the third transition state in the aqueous cleavage of the Si-Ge bond of SiH2(GeH3)-GeH3 (a cluster model of SiGe) by HF with acetic acid, 3 further explicit waters, etchant at 1 mol/L, its parts already together, associative path; at this point: H transfer by ωB97M-V/SMD//B3LYP-D4 → Wiberg bond index of the Si–Ge bond to the leaving group 0.05, partial charge on the central Si from IAO population analysis 0.89 e, partial charge on the leaving germanium from intrinsic atomic orbital analysis -0.16 e
intermediate in the aqueous cleavage of the Si-Ge bond of SiHF2-GeH3 (a cluster model of SiGe) by water, 3 further explicit waters, in pure water, associative path; at this point: adduct by ωB97M-V/SMD//B3LYP-D4 → Wiberg bond index of the Si–Ge bond to the leaving group 0.89, partial charge on the central Si from IAO population analysis 1.36 e, partial charge on the leaving germanium from intrinsic atomic orbital analysis 0.12 e, bond order (Wiberg) of the new Si–O linkage 0.65
the first intermediate in the aqueous cleavage of the Si-Ge bond of Si(OH)3-GeH3 (a cluster model of SiGe) by HF2⁻, 3 further explicit waters, etchant at 1 mol/L, associative path; at this point: adduct by ωB97M-V/SMD//B3LYP-D4 → Wiberg bond index of the Si–Ge bond to the leaving group 0.85, partial charge on the central Si from IAO population analysis 1.60 e, partial charge on the leaving germanium from intrinsic atomic orbital analysis 0.10 e, bond order (Wiberg) of the new Si–F linkage 0.44
first transition state in the aqueous cleavage of the Si-Ge bond of Si(OSiH3)2(GeH3)-GeH3 (a cluster model of SiGe under its native oxide) by HF2⁻, 3 further explicit waters, etchant at 1 mol/L, associative path; at this point: Si-F forms by ωB97M-V/SMD//B3LYP-D4 → Wiberg bond index of the Si–Ge bond to the leaving group 0.91, partial charge on the central Si from IAO population analysis 1.14 e, partial charge on the leaving germanium from intrinsic atomic orbital analysis 0.18 e, Wiberg index of the developing Si···F bond 0.18
second transition state in the aqueous oxidation of the Si-Ge bond of Si(GeH3)2F-GeH3 (a cluster model of SiGe) by H2O2, 3 further explicit waters, etchant at 1 mol/L, multistep oxidation; at this point: Ge-O forms, Si-Ge breaks and O-O breaks by ωB97M-V/SMD//B3LYP-D4 → Wiberg bond index of the Si–Ge bond to the leaving group 0.77, partial charge on the central Si from IAO population analysis 0.82 e, partial charge on the leaving germanium from intrinsic atomic orbital analysis 0.22 e
first transition state in the aqueous oxidation of the Si-Ge bond of Si(OSiH3)3-GeH3 (a cluster model of SiGe under its native oxide) by peracetic acid, 3 further explicit waters, etchant at 1 mol/L, multistep oxidation; at this point: Si-O forms and H transfer by ωB97M-V/SMD//B3LYP-D4 → Wiberg bond index of the Si–Ge bond to the leaving group 0.89, partial charge on the central Si from IAO population analysis 1.50 e, partial charge on the leaving germanium from intrinsic atomic orbital analysis 0.17 e, Wiberg index of the developing Si···O bond 0.27
the second transition state in the aqueous oxidation of the Si-Ge bond of SiH2(OH)-Ge(SiH3)3 (a cluster model of SiGe) by peracetic acid, 3 further explicit waters, etchant at 1 mol/L, multistep oxidation; at this point: Ge-O forms, Si-Ge breaks and O-O breaks by ωB97M-V/SMD//B3LYP-D4 → Wiberg bond index of the Si–Ge bond to the leaving group 0.73, partial charge on the central Si from IAO population analysis 1.05 e, partial charge on the leaving germanium from intrinsic atomic orbital analysis -0.34 e
second transition state in the aqueous oxidation of the Si-Ge bond of SiH(OH)2-GeH3 (a cluster model of SiGe) by HO2⁻, 3 further explicit waters, etchant at 1 mol/L, multistep oxidation; at this point: Ge-O forms, Si-Ge breaks, O-O breaks and H transfer by ωB97M-V/SMD//B3LYP-D4 → Wiberg bond index of the Si–Ge bond to the leaving group 0.57, partial charge on the central Si from IAO population analysis 1.42 e, partial charge on the leaving germanium from intrinsic atomic orbital analysis 0.02 e
first transition state in the aqueous cleavage of the Si-Ge bond of Si(OSiH3)(GeH3)2-GeH3 (a cluster model of SiGe under its native oxide) by HF2⁻, 3 further explicit waters, etchant at 1 mol/L, associative path; at this point: Si-F forms and 2 H transfers by ωB97M-V/SMD//B3LYP-D4 → Wiberg bond index of the Si–Ge bond to the leaving group 0.96, partial charge on the central Si from IAO population analysis 0.60 e, partial charge on the leaving germanium from intrinsic atomic orbital analysis 0.23 e, Wiberg index of the developing Si···F bond 0.09
intermediate in the aqueous oxidation of the Si-Ge bond of Si(GeH3)(OH)2-GeH3 (a cluster model of SiGe) by H2O2 with NH3, 3 further explicit waters, etchant at 1 mol/L, its parts already together, multistep oxidation; at this point: adduct by ωB97M-V/SMD//B3LYP-D4 → Wiberg bond index of the Si–Ge bond to the leaving group 0.85, partial charge on the central Si from IAO population analysis 1.18 e, partial charge on the leaving germanium from intrinsic atomic orbital analysis 0.12 e
the second transition state in the aqueous cleavage of the Si-Ge bond of SiH2(OH)-Ge(GeH3)3 (a cluster model of SiGe) by HF, 3 further explicit waters, etchant at 1 mol/L, associative path; at this point: Si-Ge breaks by ωB97M-V/SMD//B3LYP-D4 → Wiberg bond index of the Si–Ge bond to the leaving group 0.28, partial charge on the central Si from IAO population analysis 1.36 e, partial charge on the leaving germanium from intrinsic atomic orbital analysis -0.38 e
TS2 of the aqueous Si(GeH3)F2-GeH3 + F⁻ reaction (Si–Ge cleavage, cluster model of SiGe), 3 further explicit waters, etchant at 1 mol/L, associative path; at this point: Si-Ge breaks by ωB97M-V/SMD//B3LYP-D4 → Wiberg bond index of the Si–Ge bond to the leaving group 0.13, partial charge on the central Si from IAO population analysis 1.64 e, partial charge on the leaving germanium from intrinsic atomic orbital analysis -0.37 e
first transition state in the aqueous oxidation of the Si-Ge bond of Si(OSiH3)2(GeH3)-GeH3 (a cluster model of SiGe under its native oxide) by H2O2, 3 further explicit waters, etchant at 1 mol/L, multistep oxidation; at this point: Si-O forms and H transfer by ωB97M-V/SMD//B3LYP-D4 → Wiberg bond index of the Si–Ge bond to the leaving group 0.89, partial charge on the central Si from IAO population analysis 1.11 e, partial charge on the leaving germanium from intrinsic atomic orbital analysis 0.17 e, Wiberg index of the developing Si···O bond 0.36
the second intermediate in the aqueous cleavage of the Si-Ge bond of Si(GeH3)(OH)2-GeH3 (a cluster model of SiGe) by H2F3⁻, 3 further explicit waters, etchant at 1 mol/L, associative path; at this point: adduct by ωB97M-V/SMD//B3LYP-D4 → Wiberg bond index of the Si–Ge bond to the leaving group 0.89, partial charge on the central Si from IAO population analysis 1.19 e, partial charge on the leaving germanium from intrinsic atomic orbital analysis 0.12 e, bond order (Wiberg) of the new Si–F linkage 0.39